DFT results

1. AgCd2TlSe4 (I-42m): GGA-PBEsol (remark: without LO-TO splitting) maximum zone-center phonon frequency (no LO-TO splitting) 188 cm⁻¹
2. Cu2Ru2YC (P4/mmm, #123): GGA-PBEsol bulk elastic modulus 189 GPa
3. Ni2RhAl (P4/mmm), on the lattice of Pt2RhAl: PET-OMat-S (machine-learned potential) (remark: without LO-TO splitting) maximum zone-center phonon frequency (no LO-TO splitting) 195 cm⁻¹
4. MgYCu2 (P4/mmm), on the lattice of MgScCu2: LDA computed band gap 0.0 eV